Calculated properties

CaCdBr₄ (P2/m) (uniaxial [001] strain of +3%, laterally clamped) was studied in GLLB-SC, where its calculated energy band gap equals 5.04 eV.

Ca₂TiSnO₆ (I4/m) was studied in MACE-MPA-0 (machine-learned potential), where its lowest Γ-point phonon frequency excluding acoustic modes (imaginary reported as negative) equals -143.9 cm-1.